First-principles data

Calculations on Bi in solid solution in Al3Ni2 (P-3m1, No. 164) (element-rich limits at μi = μi(pure element) or where a vacancy formation energy reaches zero, other compounds neglected) with RPBE on r2SCAN geometries (remark: the same calculation in r2SCAN missed its lab check; this route is in doubt) yield an equilibrium activation energy of diffusion by Ni vacancies, from its most stable site (Ni-rich) of 6.38 eV, an equilibrium activation energy of diffusion by Al vacancies, from its most stable site (Ni-rich) of 2.33 eV, an equilibrium activation energy of diffusion by Ni vacancies, from its most stable site (Al-rich) of 2.41 eV and an equilibrium activation energy of diffusion by Al vacancies, from its most stable site (Al-rich) of 3.33 eV.
Calculations on Na in solid solution in Ni2Si (Pnma, No. 62) (element-rich limits at μi = μi(pure element) or where a vacancy formation energy reaches zero, other compounds neglected) with PBEsol on r2SCAN geometries (remark: the same calculation in r2SCAN missed its lab check) yield an equilibrium activation energy of diffusion by Ni vacancies, from its most stable site (Ni-rich) of 3.90 eV and an equilibrium activation energy of diffusion by Ni vacancies, from its most stable site (Si-rich) of 1.58 eV.
Calculations on Ir in solid solution in NiSi (Pnma, No. 62) (element-rich limits at μi = μi(pure element) or where a vacancy formation energy reaches zero, other compounds neglected) with RPBE on r2SCAN geometries (remark: the same calculation in r2SCAN missed its lab check) yield an equilibrium activation energy of diffusion by Ni vacancies, from its most stable site (Ni-rich) of 4.51 eV and an equilibrium activation energy of diffusion by Ni vacancies, from its most stable site (Si-rich) of 3.59 eV.
Calculations on dissolved Cd in NiAl (Pm-3m) (rich limits set by the pure elements or spontaneous vacancies, ignoring other compounds) with optB86b-vdW on r2SCAN geometries (remark: the same calculation in r2SCAN missed its lab check; this route is in doubt) yield an equilibrium activation energy of diffusion by Ni vacancies, from its most stable site (Ni-rich) of 5.71 eV, an equilibrium activation energy of diffusion by Al vacancies, from its most stable site (Ni-rich) of 2.52 eV, an equilibrium activation energy of diffusion by Ni vacancies, from its most stable site (Al-rich) of 2.52 eV and an equilibrium activation energy of diffusion by Al vacancies, from its most stable site (Al-rich) of 3.58 eV.
Calculations on dissolved Be in Ni3Si (Pm-3m) (rich limits set by the pure elements or spontaneous vacancies, ignoring other compounds) with PBEsol on r2SCAN geometries (remark: the same calculation in r2SCAN missed its lab check; this route is in doubt) yield an equilibrium activation energy of diffusion by Ni vacancies, from its most stable site (Ni-rich) of 3.21 eV and an equilibrium activation energy of diffusion by Ni vacancies, from its most stable site (Si-rich) of 2.03 eV.